DFT results

## cleavage of the Ge-H bond of GeH₂(SiH₃)-H (a cluster model of SiGe) by HF with H₃O⁺ in aqueous solution, with 3 extra waters treated explicitly, 1 mol L⁻¹ preassembled etchant, direct pathway involving no adduct
ωB97M-V/SMD//B3LYP-D4 results
remark: this method missed its lab check
ΔG of the reactant complex vs. separated reactants (25 °C): 32.2 kJ/mol
free energy change at 25 °C from the separate reactants to the transition state for Ge-F bond making, Ge-H bond breaking and 3 H transfers: 135.1 kJ/mol
Gibbs free energy change from the separated reactants to the product complex at 25 °C: 14.0 kJ/mol

## polar o-Hf₀.₅Zr₀.₅O₂ co-doped with cation-site Ga (3.12%) and anion-site F (1.56%), σ = 0, single SQS configuration, Zr₁₆Hf₁₅GaO₆₃F
r2SCAN+rVV10 results
remark: not checked against measurements
one third of the trace of the optical dielectric tensor: 4.85

## rutile GeO2 in P42/mnm, Au on Ge's site, in its lowest form at each charge
DD-r2SCAN results
remark: the supercell may bias an open shell's anisotropy; not checked against measurements
lowest eigenvalue of the elastic dipole tensor in charge state 0 (positive for lattice expansion): 10.5 eV
intermediate eigenvalue of the elastic dipole tensor in charge state 0 (positive for lattice expansion): 16.6 eV
largest eigenvalue of the defect force-dipole tensor at charge 0 (positive when the defect expands the lattice): 21.7 eV

## amorphous In-Zn-O with In:Zn = 2:1, In atom (bonded to 6 O; 3.30 Å from the defect) at interstitial H (charge +1; as a hydroxyl; nearest metals In at 2.6 Å, In at 2.7 Å, In at 2.7 Å, Zn at 2.8 Å and In at 2.9 Å)
HSE06 on r2SCAN geometries results
remark: such values missed their lab check, which had only other elements; a learned potential made the glass; includes a lasting rearrangement of the glass
C_Q(¹¹⁵In): 192 MHz

## bare Ta(110), ordered monolayer of the amine C10H6F17N (R-NH2 → RNH2*, R = 1H,1H,2H,2H-perfluorodecyl), 3.26 molecules per nm², 1 per cell
BEEF-vdW on rev-vdW-DF2 geometries results
remark: not checked against measurements
average reaction energy per adsorbate (uncoated surface and gas as reference, negative = favourable): -1.65 eV
substrate work function before coating: 4.99 eV

## the reaction Rh(CH2CHCH2)3* → Rh(CH2CHCH2)2(CH2CHCH)* + H* on Rh(111) precovered with 1.9 CH2CHCH2 per nm², 1.57 nm² cell
rev-vdW-DF2 results
remark: the barrier may be far too high, as the path may not begin at the reactant's lowest pose
d_TS(C-H), breaking bond: 1.54 Å
imaginary frequency of the transition state (magnitude, rigid slab): 791 1/cm
net Bader charge of the adsorbate at the transition state: -0.21 e
ZPE correction to E_a,fwd: -0.11 eV

## corundum (Al₂O₃), oxygen-site chlorine neighboring oxygen-site chlorine, minimum-energy configuration at every charge state
HSE06 hybrid DFT results
remark: not checked against measurements
formation energy change ΔE_form of the defect in charge state 0 for a -1.5% hydrostatic change in cell volume: 773 meV
formation energy change ΔE_form of the defect in charge state 0 for a +1.5% hydrostatic change in cell volume: -766 meV
strain-induced shift in formation energy under -2% in-plane biaxial strain on (001), charge state q = 0: 1769 meV
strain-induced shift in formation energy under +2% in-plane biaxial strain on (001), charge state q = 0: -1781 meV
ΔE_form (-1% strain, uniaxial stress ∥ [100], q = 0, most stable orientation): 284 meV
ΔE_form (+1% strain, uniaxial stress ∥ [100], q = 0, most stable orientation): -338 meV

## amorphous phase of In-Ga-Zn-O with 1:1:2 cation stoichiometry, In atom (bonded to 5 O and 1 H; to 6 O without the defect; 2.04 Å from the defect) at an O vacancy holding one H (charge +1; as H on metal; the missing O was bonded to 2 In and 2 Zn; nearest metals Zn at 1.7 Å, In at 2.2 Å, In at 2.5 Å, Zn at 2.7 Å and Ga at 3.2 Å)
LAK on r2SCAN geometries results
remark: such values missed their lab check, which had only other elements; a learned potential made the glass; the sign means little, as η is near 1
C_Q(¹¹⁵In): 207 MHz